germanium, (001) facet, H-passivated thin film, t = 7.1 Å | DFT-PBE | ionization potential (IP): 4.93 eV